First-principles data

A two-dimensional crystal of In3GaTe2Se2 (Cm) (1 monolayer) was studied in PBE+D3(BJ) (remark: doubtful), where its electron affinity equals 4.37 eV. Within DFT-PBE, a vanadium-on-iron substitution (6-fold site) in Fe3Co3O8 (R-3m) (1/6 substitution) is found to have a density of states within about 0.4 eV of the Fermi level of 0.726 states/eV per atom, a spin polarisation near the Fermi level of -46.56 %, a net spin moment of the cell of 17.51 μB and a largest spin moment on one atom of 3.526 μB.